HSE06 hybrid DFT run on tungsten disulphide (WS2), 2D form, uniaxial ε = +1% along the shortest lattice translation finished: conduction band minimum below the vacuum level = 3.88 eV